Calculated properties

* gaseous Ru(acac), name: (acetylacetonato)ruthenium: binary-encounter-Bethe (BEB) theory on Hartree-Fock orbitals with an ωB97M-V threshold (remark: not checked against measurements; Hartree-Fock's electronic state may differ from DFT's; a ground state's spin is unsure) total electron-impact ionization cross section at 50 eV 19.4 Å², total electron-impact ionization cross section at 70 eV 20.7 Å², total electron-impact ionization cross section at 100 eV 20.5 Å², total electron-impact ionization cross section at 200 eV 16.8 Å², total electron-impact ionization cross section at 500 eV 10.1 Å², total electron-impact ionization cross section at 1000 eV 6.19 Å²